Simulation summary

Formula & Symmetry & Case & experimental value & Method & Remark & Work function [eV] \\
\hline
tetragonal Ge2 Mo1 Si4 W2 & I4mm & (110) facet, 4.6-Å-thick slab & - & rev-vdW-DF2 & - & 4.7 \\
trigonal Co2 Fe3 Pt1 & P$\bar{3}$m1 & (10$\bar{1}$0) facet, 3.5-Å-thick slab & - & HSE & - & 3.8 \\
Sc2SbTe & R-3m & (11-20) surface, 4.1 Å film & - & r²SCAN & - & 3.6 \\
orthorhombic Au2 La1 Ni1 & Cmcm & (001) facet, 15.0-Å-thick slab & - & HSE & - & 4.2 \\
tetragonal Ir1 Sr1 Ta1 & P4/nmm & (100) facet, 9.0-Å-thick slab & - & vdW-DF2 & - & 2.7 \\
Cr2 W1 & - & (001) thin film, slab thickness of about 13 Å & - & GGA-PBEsol & - & 3.9 \\
orthorhombic Al3 Ca2 & Fdd2 & (100) facet, 7.6-Å-thick slab & - & TASK & - & 2.7 \\
hexagonal Au1 La2 Si2 Zn1 & P$\bar{6}$m2 & (11$\bar{2}$0) facet, 10.6-Å-thick slab & - & HSEsol & - & 3.7 \\
rhombohedral GaSb (gallium antimonide) & R$\bar{3}$m & (0001) facet, 14.2-Å-thick slab & GaSb (zincblende, F-43m): work function 4.76 eV & r2SCAN+SOC & - & 5.0 \\
monoclinic Ag4 Al3 & Cm & (010) facet, 5.9-Å-thick slab & - & HISS & - & 4.1 \\
BaIrGa2 & P63/mmc & (10-10) surface, 7.4 Å film & - & HSE & - & 3.5 \\
cubic Cr1 Mn1 Si1 V1 & F$\bar{4}$3m & (110) facet, 6.0-Å-thick slab & - & r²SCAN & doubtful & 4.8 \\
hexagonal Ir2 Mg1 & P6$_{3}$/mmc & (10$\bar{1}$0) facet, 8.9-Å-thick slab & - & optPBE-vdW & - & 4.3 \\
tetragonal Ca4 Fe1 O5 & I4/m & (100) facet, 7.3-Å-thick slab & - & GGA-PBEsol & - & 1.5 \\
tetragonal Ag8 In1 & I4/mmm & (100) facet, 4.3-Å-thick slab & - & HSEsol & doubtful & 4.2 \\
rhombohedral Au3 Sn3 Zn1 & R$\bar{3}$ & (11$\bar{2}$0) facet, 7.9-Å-thick slab & - & r2SCAN+SOC & - & 4.4 \\
tetragonal Sr4 Te5 Y1 & I4/m & (110) facet, 21.7-Å-thick slab & - & r²SCAN & - & 2.0 \\
Fe3Ir8 & - & (100) film, about 8 Å thick ({510} on the underlying cubic axes), with Pt for the outermost Ir & - & HSE & doubtful & 5.0 \\
hexagonal close-packed tin & - & (0001) facet, 16.0-Å-thick slab & Sn (I41/amd): work function 4.35 eV & HSE12 & - & 4.3 \\
tetragonal Au1 Ga2 Pt2 & P4/mbm & (100) facet, 14.8-Å-thick slab & - & HSE & - & 4.9 \\
β-molybdenum monoboride & Cmcm & (100) facet, 4.7-Å-thick slab & - & vdW-DF3-opt2 & - & 4.6 \\
hexagonal Ni1 Sn5 Y3 & P$\bar{6}$2m & (10$\bar{1}$0) facet, 13.3-Å-thick slab & - & SG4 & - & 3.2 \\
tetragonal Ag3 Cu7 & P4/mmm & (110) facet, 8.0-Å-thick slab & - & HSE & - & 4.4 \\
rhombohedral Ag1 Au8 Zn6 & R$\bar{3}$ & (10$\bar{1}$1) facet, 11.9-Å-thick slab & - & r²SCAN & doubtful: the cells may differ in a second way, such as a distortion that only some of them made, so their differences needn't come from the stated change & 4.4 \\